compound  symmetry  case  theory  remark  calculated Eg at 0% in-plane biaxial strain [eV]  calculated Eg at 0.8% in-plane biaxial strain [eV]  calculated Eg at 2% in-plane biaxial strain [eV]  calculated Eg at 4% in-plane biaxial strain [eV]  calculated Eg at 6% in-plane biaxial strain [eV]  calculated Eg at 8% in-plane biaxial strain [eV]
Si  Fd-3m  stretched equally in all directions within (111), thickness unconstrained  r²SCAN  on a k-mesh that may miss the band edges  0.80  0.74  0.66  0.53  0.41  0.07